Calculated properties

- Ba4Mg4AsP3O2 (Amm2): GGA-PBEsol (remark: doubtful: the gap is so narrow that the bands may be inverted) electron effective mass 0.14 m_e
- wurtz-kesterite Ag2ZnSiS4, under 3 GPa pressure: r2SCAN meta-GGA volume 20.0 Å³/atom
- trigonal CoCu (P-3m1, trigonal), under 15 GPa pressure: GGA-PBEsol change in volume -6.319 %
- triclinic C6H10N22O4 (P-1, triclinic), under 3 GPa pressure: r2SCAN+D3(BJ) density 2.098 g/cm³, mean distance to the nearest neighbour 1.194 Å, shortest distance from C to its first shell of neighbours 1.299 Å, longest distance from C to its first shell of neighbours 1.426 Å, change in volume -13.50 %
- trigonal ErCu2As2 (P-3m1, trigonal): GGA-PBEsol density of states within about 0.2 eV of the Fermi level 1.481 states/eV per atom, spin polarisation near the Fermi level -65.40 %, largest spin moment on one atom 2.602 μB
- C4Br4S3 (P-1): HSE06+D3 theoretical band gap 2.70 eV
- Ta7W (Cmmm), +2% uniaxial strain along [100], other dimensions held: GGA-PBEsol density of states within about 0.2 eV of the Fermi level 1.206 states/eV per atom, energy relative to the unstrained cell 6.216 meV/atom, uniaxial stress, positive in tension 5.683 GPa
- CaAl2As2 (R-3m), +5.4% shear strain between [1-100] and [11-20]: HSE06 hybrid DFT theoretical band gap 0.54 eV
- Cu9Hg2Ge (P4/mmm), on the lattice of Cu9Zn2Ge: MACE-MPA-0 (machine-learned potential) elastic constant C44 83.59 GPa, Poisson's ratio (Hill average) 0.372, longitudinal speed of sound in a polycrystal 4.724 km/s, transverse speed of sound in a polycrystal 2.135 km/s, elastic Debye temperature 308.4 K
- WTe3Se8 (R-3m): r2SCAN+rVV10 (remark: doubtful: the average over energy may be far from the value at the Fermi level itself, and can even change the other way) density of states within about 0.4 eV of the Fermi level 0.353 states/eV per atom
- tetragonal Sc2TiIn (P4/mmm, tetragonal), same cell size and shape as Sc2ZrIn: PET-OMat-S (machine-learned potential) bulk modulus 54 GPa
- tetragonal ordered ScW0.5Mo0.5 (P4mm, tetragonal): MACE-MPA-0 (machine-learned potential) volume 19.2 Å³/atom
- monoclinic Ba2SO (Cc, monoclinic): HSE06 hybrid DFT theoretical band gap 3.68 eV
- orthorhombic CH4N2O (P21212, orthorhombic), under 0.5 GPa pressure: rVV10 hole mass (harmonic mean over directions) 3.384 m_e
- trigonal Ni7PtSn8 (P-3m1, trigonal): HSE06 hybrid DFT density of states within about 0.4 eV of the Fermi level 0.343 states/eV per atom
- orthorhombic Al2B2N3As (Imm2, orthorhombic): rev-vdW-DF2 electron effective mass 0.47 m_e
- tetragonal CoPt4Fe3 (I4/mmm, tetragonal): GGA-PBEsol (remark: not the ground state; doubtful) shear modulus (Hill average) 114.2 GPa, Young's modulus (Hill average) 295.8 GPa, highest zone-centre vibration of the computed cell 270.6 cm⁻¹, Poisson's ratio (Hill average) 0.294, longitudinal speed of sound in a polycrystal 4.996 km/s, transverse speed of sound in a polycrystal 2.696 km/s
- TaP (P-6m2): DFT-LDA (remark: doubtful: it includes the strain energy of another functional's geometry) energy relative to the I41md structure 5.20 meV/atom
- monoclinic Ni4AgPdSn8 (C2/m, monoclinic), ε_biax = -3% in the (001) plane: vdW-DF-cx density of states within about 0.4 eV of the Fermi level 0.355 states/eV per atom
- orthorhombic Y3HfN4 (Cmmm, orthorhombic): PET-OMAD-S (machine-learned potential) formation energy -1.94 eV/atom
- tetragonal MgRu2CoC (P4/mmm, tetragonal): LDA+SOC density of states within about 0.2 eV of the Fermi level 1.039 states/eV per atom
- monoclinic Nb2MoSe8 (C2/m, monoclinic): r2SCAN meta-GGA mean distance from the Se site to its first shell of neighbours 2.534 Å
- TaNi3 (Pmmn): GGA-PBEsol density of states within about 0.2 eV of the Fermi level 0.618 states/eV per atom, shear modulus (Hill average) 93.03 GPa, Young's modulus (Hill average) 247.9 GPa, Poisson's ratio (Hill average) 0.333, longitudinal speed of sound in a polycrystal 5.453 km/s, transverse speed of sound in a polycrystal 2.731 km/s
- orthorhombic Y4CoCuS2 (Amm2, orthorhombic): GGA-PBEsol volume 20.3 Å³/atom